Calculated properties

We ran PBEsol on Y2ScAg3 (P4/mmm) and found that its E_form is -0.3 eV per atom. When InAl2PAs2 (I-4m2) (at 3 GPa) is calculated with r2SCAN, the average volume per atom is 23 Å³/atom. When Hf2Au2InGa (P-4m2) is calculated with PBEsol, the Γ-point frequency of the computational cell's topmost phonon branch is 193.8 1/cm and the E_mix (ref. HfAuIn and HfAuGa, both F-43m) is 11.08 meV/atom. We ran PET-MAD-S 1.6 (machine-learned potential) on Fr2NaGaF6 (Fm-3m) and found that its average volume per atom is 18 Å³/atom. When B1 LaP is calculated with PET-OMAD-S (machine-learned potential), the shear modulus (VRH average) is 20.14 GPa, the Young's modulus (Voigt–Reuss–Hill average) is 54.96 GPa, the elastic tensor component C11 is 151.6 GPa, the elastic tensor component C12 is 25.64 GPa, the elastic tensor component C44 is 7.02 GPa and the Hill-averaged Poisson ratio is 0.364. We ran HSE06 on CdZnGe2P4 (I-4) and found that its calculated lowest direct bandgap is 1.902 eV. When BaPt3Cu2 (P6/mmm) is calculated with PBEsol, the N(E) within ~0.2 eV of E_F is 0.526 states/eV per atom, the shear modulus (VRH average) is 65.90 GPa, the Young's modulus (Voigt–Reuss–Hill average) is 172.0 GPa, the elastic tensor component C11 is 235.0 GPa, the elastic tensor component C12 is 102.3 GPa and the elastic tensor component C13 is 100.9 GPa. We ran AM05 on RbLiHgTe (F-43m) (remark: doubtful: the cell is unstable against strain in DFT) and found that its elastic tensor component C11 is 34.66 GPa, its elastic tensor component C12 is 11.24 GPa and its elastic tensor component C44 is -21.47 GPa. When LaPtAs (P63/mmc) is calculated with r2SCAN (remark: doubtful), the N(E) within ~0.2 eV of E_F is 0.269 states/eV per atom. We ran r2SCAN on Al4N3P (Pmm2) and found that its average volume per atom is 12 Å³/atom. When Ca2AsPS6 (R3) (+1% biaxial strain in the (0001) plane, other dimensions held) is calculated with HSE06+D3, the min. optical phonon freq. at Γ (imag. as negative) is 34.86 1/cm. When NaBiSeTe (R3m) is calculated with vdW-DF-C09 (remark: doubtful), the directional harmonic mean hole mass ⟨1/m_h*⟩⁻¹ is 0.707 m_0.